Computed values

In5GaSb6 [C2], (100) surface, 20.5 Å film; r2SCAN+D4; E_vac − E_VBM 4.68 eV